Computed values

Pt2Ti (Cmcm)
functional: r2SCAN
resistivity times mean free path along worst axis: 19.4 ×10⁻¹⁶ Ω m²

MgHoDyS4 (Imma)
functional: r2SCAN
nearest neighbours (Mg–S): 2.49 Å
nearest neighbours (Ho–S): 2.72 Å
nearest neighbours (Dy–S): 2.73 Å

Co10GeB3 (Fm-3m)
functional: r2SCAN
mean Bader basin volume (Co): 10.3 Å³
mean Bader basin volume (Ge): 12.9 Å³
mean Bader basin volume (B): 7.4 Å³

Mn6Mg4BaO15 (Im-3m)
functional: r²SCAN+U
field gradient Vzz (Ba): 0.00 ×10²¹ V/m²
field gradient Vzz (Mg): 0.85 ×10²¹ V/m²
field gradient's asymmetry (Mg): 0.00
quadrupole coupling size (Mg): 4.09 MHz
highest NQR line (Mg): 1.23 MHz
field gradient Vzz (Mn): -1.98 ×10²¹ V/m²

ZrSc3Cs3Te8 (R-3m)
functional: r²SCAN+rVV10
volume: 36.9 Å³/atom

cryolite-type CuNa3F6
functional: r2SCAN
other spins edge below the valence band top: 0.50 eV
other spins edge above the conduction band bottom: 4.98 eV

Bi2MnInO6 (P1)
functional: r²SCAN+U
energy above hull: 49 meV/atom
density: 8.32 g/cm³
formation energy with spin-orbit coupling: -1.541 eV/atom

SnSc3Te2 (C2/m)
functional: r²SCAN+rVV10
unscreened plasma energy of free electrons: 3.54 eV
least unscreened plasma energy over polarisations: 3.45 eV
lowest plasmon: 15.98 eV
sunlight absorbed by an opaque piece: 58 %
daylight through a 10 nm film: 38 %
width of hyperbolic range: 0.00 eV

Ni21Lu2B6 (Fm-3m)
functional: r2SCAN
log moment slope with log volume: 5.33
hydrostatic bulk modulus: 223 GPa

Al7Zn5La (Imm2)
functional: r2SCAN
energy of formation: -0.15 eV/atom

LiCmSe2 (I4_1/amd)
functional: r²SCAN shifted to the HSE06 gap
refractive index at long wavelengths: 2.57
electronic permittivity: 6.61
refractive index at 589 nm: 2.81
birefringence at long wavelengths: 0.041
birefringence at 589 nm: 0.064
onset of direct absorption at 1 per μm: 2.83 eV

Cu2BiPrO2Se2 (P4mm)
functional: r2SCAN
mean electron mass: 0.21 m_e

Ga3InBa2 (Cm)
functional: r2SCAN
states at the Fermi level: 0.16 per eV per atom

Pu2CdBa3O9 (P321)
functional: r²SCAN+U
largest spin moment within a sphere: 2.74 μB
mean spin splitting in the top 1 eV of filled states: 0.012 eV
mean spin splitting in the bottom 1 eV of empty states: 0.002 eV
best other order less best altermagnet: 0.1 meV per magnetic atom

Ca2PCl (C2/c)
functional: r²SCAN+rVV10 shifted to the HSE06 gap
calculated onset above band gap: 0.22 eV
onset of direct absorption at 10 per μm: 2.78 eV
direct absorption at 589 nm: 0.00 per μm
efficiency of an ideal solar cell 0.5 μm thick by direct absorption: 12.7 %

AmCuCs2Cl6 (Fm-3m)
functional: r²SCAN+rVV10
magnetisation: 0.25 T
spin polarisation at Fermi level: 100 %

BaSnAs2O8 (C2/m)
functional: r2SCAN
mean electron mass: 0.48 m_e

Pd8Ti2Ge (Immm)
functional: r2SCAN
permittivity at 633 nm (ε1): 9.2
permittivity at 633 nm (ε2): 31

Ga2Au6Ag (Amm2)
functional: r2SCAN
states at the Fermi level: 0.28 per eV per atom

Nb2PdSe5 (C2/m)
functional: r2SCAN
energy of formation: -0.86 eV/atom

Pd5SrSi3 (Cmcm)
functional: r2SCAN
absorption of a small sphere in water (400 to 700 nm): 22 μm²/μm³
absorption of a small sphere in water (700 to 1350 nm): 5.1 μm²/μm³

LaGaSi (Pmma)
functional: r2SCAN
energy of formation: -0.80 eV/atom

AuTiZr2O (P4/mmm)
functional: r2SCAN
mean Bader basin volume (Zr): 14.8 Å³
mean Bader basin volume (Ti): 12.5 Å³
mean Bader basin volume (Au): 29.5 Å³
mean Bader basin volume (O): 9.9 Å³

SnCo2LaSb (P4/nmm)
functional: r2SCAN
electrons per atom (filled shells, La 5d): 2.3
band centre from the Fermi level (filled shells, La 5d): -2.49 eV
electrons per atom (filled shells, La 4f): 0.2
band centre from the Fermi level (filled shells, La 4f): -1.44 eV
electrons per atom (filled shells, Co 3d): 8.0
band centre from the Fermi level (filled shells, Co 3d): -1.37 eV